| Crystal | System | Theory | Remark | Result |
|---|---|---|---|---|
| ordered zinc-blende SiGe | Nᵢ migration, 1- charge state | CCSD(T) embedded in RPA+ | The program warned of gap_may_close; The region's orbitals weren't clearly set apart from the rest in both structures, so the two regions may not be alike; The program warned of embedding_orbital_count_uncertain and gap_may_close | three-dimensional diffusion barrier 1.12 eV |
| Ga2O3 | Y migration by the vacancy mechanism, β-phase, on Ga's site, paired with a vacancy of Ga, charge -3 | HSE06 | r2SCAN's barrier changed by +0.34 eV from the smaller supercell to the larger, so it may not be converged in the cell's size; In r2SCAN a form with the empty site further from the guest, or the host further rearranged, lies up to 0.2 eV below the lowest compact form; r2SCAN's value in the smaller cell, where this and the later corrections are taken, differs from the larger cell's by 0.34 eV; this method missed its lab check | migration energy along the [0 1 0] direction 1.82 eV |